1. tetragonal Ca₂BeSb₂ (space group I4̄2d, #122): r2SCANh net magnetization 0.0 μ_B/atom
2. orthorhombic SrRhGa₄ (space group Pmma, #51): r2SCAN net magnetization 0.0 μ_B/atom